SrCaN (P2/c), 2 + 2 superlattice by r2SCAN meta-GGA => mean distance from Ca to its 3 nearest neighbours 2.436 Å, mean distance from Sr to its 3 nearest neighbours 2.596 Å